{"compound": "the reaction CH3CH2CH2* → CH3CHCH2* + H* on Rh(111)", "method": "r2SCAN+rVV10//rev-vdW-DF2", "remark": "the same calculation in rev-vdW-DF2 missed its lab check; the slab's lower magnetic state isn't used", "ETS − EIS, with the adsorbed reactant as initial state [eV]": 0.24}
{"compound": "Cu_3 on Ge(100)-(2×1) fully terminated by H at one H per dimer atom", "system": "putative global minimum, unreacted with the surface", "method": "rev-vdW-DF2", "remark": "the same calculation in r2SCAN+rVV10 missed its lab check; rests on an intact structure that is metastable against reacting with the surface; the flat form isn't level", "per-atom energy with the bulk metal as zero [eV]": 1.34, "binding energy per atom relative to free atoms (positive = bound) [eV]": 2.26}
{"compound": "clean Cu(111)", "system": "reaction CHO2* → H* + CO2 at a full inhibitor layer of HCOOH (bound by HCOOH → CHO2* + ½ H2; 6.7 per nm²), simulation cell cross-section 1.48 nm²", "method": "r2SCAN+rVV10", "remark": "other bonds change too", "dTS(C–H) of the bond cleaved in the reaction [Å]": 1.53, "shorter of the two scissile oxygen–copper bond distances at the transition state [Å]": 2.09, "longer of the two scissile O–Cu bond lengths in the TS geometry [Å]": 3.63, "lower limit of the transition-state imaginary frequency [cm-1]": 638, "zero-point energy (ZPE) correction to the activation barrier [eV]": -0.18}
{"compound": "N in an interstitial site at the (110) twin boundary of MnP-structured NiSi", "system": "one impurity atom per 0.68 nm²", "method": "PBEsol", "remark": "not checked against measurements; the fracture surfaces are metastable", "Rice-Wang change in work of separation per solute atom, solute at its most stable site on either fracture surface (negative if embrittling) [eV]": -2.15}
{"compound": "second transition state in the aqueous cleavage of the Ge-Ge bond of GeH3-GeH3 (a cluster model of germanium) by HF2⁻", "system": "3 further explicit waters, etchant at 1 mol/L, direct path with no adduct; at this point: H transfer", "method": "B3LYP-D4/C-PCM", "Ge-Ge bond distance (bond to the leaving group) [Å]": 3.576, "magnitude of the unstable-mode frequency [cm-1]": 624}
{"compound": "InGaZnO4 in a low-density amorphous state at 5.53 g/cm³", "system": "H atom (of a hydroxyl; nearest O at 0.973 and 2.01 Å; its O has Zn at 1.93 Å (which has 4 O), Zn at 1.98 Å (5 O)) at interstitial H (charge -1; as a hydroxyl; nearest metals Zn at 2.4 Å, Zn at 2.6 Å, In at 2.8 Å, Zn at 3.2 Å and In at 3.3 Å)", "method": "r2SCAN", "remark": "such values missed their lab check, which had only other elements; a learned potential made the glass; metals trap two of the electrons, and in HSE06 such forms are almost never as stable as charge +1", "²H quadrupole coupling constant C_Q [MHz]": 0.272, "EFG asymmetry parameter η": 0.04}
{"compound": "a-SiO2 with an OH site density of 4.1 sites/nm²", "system": "(ethylcyclopentadienyl)(pyrrolyl)ruthenium adsorbed on a full inhibitor layer of acetic acid (bound by AcOH + OH* → C2H3O2* + H2O; 3.4 per nm²), simulation cell cross-section 1.45 nm²", "method": "r2SCAN+rVV10", "remark": "not checked against measurements; one patch of a glass that a learned potential made; the slab has a lower form", "E_ads of the molecule (negative = bound) [eV]": -0.75}
{"compound": "hydroxylated monoclinic HfO2(-111), with 2.3 terminal OH and 2.3 bridging OH per nm²", "system": "C atom (in C5H5Ru; bonded to H, 2 C and Ru; one of 5 alike) of the adsorbed product of the step O-H* + RuCp2 → O-Ru(C5H5)* + CpH, coverage 0.76 per nm²", "method": "r2SCAN ΔSCF on r2SCAN+rVV10 geometries", "remark": "not checked against measurements; the product may have lower forms", "core-level C 1s binding-energy shift (relative to C bonded to H, 2 C and Ru in gaseous RuCp2) [eV]": -0.08, "initial-state part of the C 1s shift (relative to C bonded to H, 2 C and Ru in gaseous RuCp2) [eV]": 0.97, "final-state (screening) part of the C 1s shift (relative to C bonded to H, 2 C and Ru in gaseous RuCp2) [eV]": -1.05}
{"compound": "CH3CH* → CH2CH* + H* on Al/Ni-terminated NiAl(110)", "method": "rev-vdW-DF2", "remark": "this method missed its lab check", "ETS − EIS, with the adsorbed reactant as initial state [eV]": 0.60}
{"compound": "zincite (ZnO)", "system": "tin at the zinc position, charge +1, spin 1/2, about C3v symmetry, nucleus: Zn with 4 O at 1.94 to 2.05 Å, 3.29 Å from the atom with the most spin, mean of 3 alike", "method": "HSE06", "remark": "probably depends on the cell's size", "quadrupole coupling constant of ⁶⁷Zn [MHz]": 17.9, "EFG asymmetry parameter η": 0.37, "Voronoi atomic spin population ρ [electrons]": 0.010, "PAW-sphere s spin population of the atom [electrons]": 0.004, "p contribution to the site's PAW-sphere spin magnetisation [electrons]": 0.001}
{"compound": "(110)-oriented silicon in which every top surface atom carries one H atom", "system": "etch step (*Si)(*SiH)2SiH + CF3(g) → (*Si)(*SiH)2Si• + CHF3(g) (CF3• taking H), supercell cross-section 1.25 nm²", "method": "HSE06-D3(BJ)//r2SCAN+rVV10", "remark": "not checked against measurements", "energy of adsorption before reaction (negative = favourable) [eV]": -0.14, "relative energy of the separated products (separated reactants = 0) [eV]": -1.26, "energy of the adsorbed products relative to the separated reactants [eV]": -1.42, "energy required to desorb the volatile reaction product [eV]": 0.16}
{"compound": "splitting of the Ge–H bond in GeH(GeH3)2–H (a cluster mimicking Ge) on reaction with NH3 under aqueous conditions", "system": "1 M etchant, +3 explicit H2O, direct reaction, no adduct formed", "method": "ωB97M-V/SMD//B3LYP-D4", "remark": "this method missed its lab check; ωB97M-V's barriers for Ge and SiGe are far above those from measured etch rates", "in vacuo electronic energy contribution to the free energy of activation at 25 °C [kJ mol⁻¹]": 174.4, "implicit solvation contribution to the free energy barrier at 25 °C [kJ mol⁻¹]": -48.4, "contribution of the zero-point energy change to the free energy of activation at 25 °C [kJ mol⁻¹]": -7.8, "thermal correction to ΔH‡ at 25 °C (ZPE not included) [kJ mol⁻¹]": -2.2, "entropic contribution (−TΔS‡) to the Gibbs free energy of activation at 25 °C [kJ mol⁻¹]": 58.3}
{"compound": "gas-phase ReO3(OH) fragmentation yielding ReO3 and OH", "method": "PBE0-D3(BJ)//ωB97X-D3(BJ)", "remark": "not checked against measurements", "dissociation energy at 0 K [eV]": 4.56}
{"compound": "wurtzite AlN co-doped with Mg (8.33% of cation sites) and Hf (8.33% of cation sites)", "system": "stress-free, one Al40Mg4Hf4N48 SQS, most favourable unconstrained ferroelectric reversal path identified in a cell of 48 f.u.", "method": "r2SCAN+rVV10", "remark": "not checked against measurements", "barrier height for polarization switching [meV per formula unit]": 83.2}
{"compound": "SiO2 on Si(001) (model 2)", "system": "Si dangling bond (backed by three Si, a model of the Pb1 centre) near the interface, 1.1 Å into the Si from interface 2, total charge 0, reaction: Si• + H2 → Si-H + H", "method": "RPBE", "remark": "one path at one site in one model; the released atom ends up bonded, not free; the same calculation in HSE06 missed its lab check", "IS energy referenced to the separated reactants, neutral dangling bond and gas-phase H2 [eV]": 0.45, "ΔETS vs. DB⁰ + H2(g) [eV]": 1.34, "ΔEFS vs. DB⁰ + H2(g) [eV]": 0.82, "E(separated products) − E(separated reactants) [eV]": 1.46}
{"compound": "bare Ir(111)", "system": "Cl atom (in Cl4Ta; bonded to Ta) of the adsorbed product of the step TaCl5 → TaCl4* + Cl*, coverage 0.98 per nm²", "method": "r2SCAN on r2SCAN+rVV10 geometries", "remark": "the product may have lower forms", "Q_Bader of Cl (ground state) [e]": -0.54, "Bader atomic charge q(Cl) in the core-hole final state, hole charge counted [e]": 0.04, "extra electrons in the adsorbate's Bader volumes with the core hole relative to the ground state (overestimate of charge transfer)": 0.76}
{"compound": "gaseous SbS2⁺", "system": "singlet, rearranged, cation of: antimony disulfide", "method": "ωB97X-D3(BJ)", "stockholder (Hirshfeld) charge on Sb [e]": 0.83, "per-atom S Hirshfeld charge [e]": 0.09}
{"compound": "a-ZrO2-coated a-Al2O3", "system": "O atom (bonded to 3 Al at 1.80 to 1.94 Å; 2.4 Å from the defect's centre; 2.7 Å into the amorphous Al2O3 from the interface) at an O vacancy (charge 0; 3.1 Å into the amorphous Al2O3 from the interface) in a stack", "method": "r2SCAN ΔSCF on HSE06 geometries", "remark": "atoms' shifts narrowly missed their lab check; one small model of the interface; includes a wider rearrangement of the stack; includes this model's interface dipole", "O 1s binding energy shift relative to the average inside the defect-free amorphous ZrO2 [eV]": 0.53}
{"compound": "amorphous oxide with a metal composition of In:Ga:Zn = 3:1:2", "system": "In atom (neighbours O at 2.11, 2.12, 2.16, 2.19, 2.21 and 2.24 Å; nearest metal In at 3.13 Å; 4.6 Å from the defect) at an O vacancy (charge +1; the missing O was bonded to 2 In and 1 Ga; nearest metals Ga at 1.7 Å, In at 2.2 Å, In at 2.4 Å, Ga at 3.2 Å and Zn at 3.4 Å)", "method": "LAK on r2SCAN geometries", "remark": "a learned potential made the glass; it may ionize in a larger cell; this form is never the stable one in HSE06", "integrated s spin density within the atom's PAW sphere [electrons]": 0.002, "p spin population ρp inside the atom's PAW sphere [electrons]": 0.003, "spin-up minus spin-down d occupation in the atom's PAW sphere [electrons]": 0.002}
{"compound": "SiC", "space_group": "F-43m", "system": "interstitial Li at the intrinsic stacking fault on (111), charge +1", "method": "PBEsol on rescaled r2SCAN geometries (VASP)", "remark": "not checked against measurements; uncertain by about 0.01 eV from the potential step across the fault", "minimum segregation energy over sites in the planar fault, for the side of the polar fault on which the defect has the lower energy, negative if bound to the fault [eV]": 0.232, "dopant segregation energy at the most favorable site near the fault, taken from the side of the polar fault with the lower dopant energy, negative values meaning segregation is favored [eV]": 0.005}
{"compound": "gas-phase reaction Mo2O2Cl6 → 2 MoOCl3", "method": "rev-vdW-DF2//PBE0-D3(BJ)", "remark": "not checked against measurements; a ground state's spin is unsure", "ΔH_298 of dissociation [kJ mol⁻¹]": 90.1}
{"compound": "AlH2Cp adsorbed on Al-terminated Al3Ta(110)", "method": "rev-vdW-DF2", "remark": "this method missed its lab check on binding energies", "Gibbs adsorption energy within the harmonic approximation at 200 °C and 10 Pa [eV]": -1.09, "Gibbs adsorption energy within the harmonic approximation at 300 °C and 10 Pa [eV]": -0.81, "Gibbs adsorption energy within the harmonic approximation at 400 °C and 10 Pa [eV]": -0.53}
{"compound": "β-Si3N4(10-10) with 4.5 NH2 and 4.5 NH per nm²", "system": "etch step (*N)3Si(NH2) + H2O(g) → (*N)2Si(NH2)(OH) + *NH (H2O breaking the Si-N back bond), 1.32 nm² cell", "method": "HSE06-D3(BJ)//r2SCAN+rVV10", "remark": "not checked against measurements", "energy of adsorption before reaction (negative = favourable) [eV]": -0.59, "reaction energy from separated reactants to product at the most favorable site found [eV]": -0.38}
{"compound": "Gd-substituted wurtzite AlN (8.33% cation-site substitution)", "system": "film orientation (0001), biaxial strain 0%, one Al44Gd4N48 SQS, switching path: uniform, via layered hexagonal", "method": "r2SCAN", "remark": "not checked against measurements", "barrier height for polarization switching [meV per formula unit]": 428.2, "energy difference between the reversed and initial states at fixed dopant positions [meV per formula unit]": 0.8}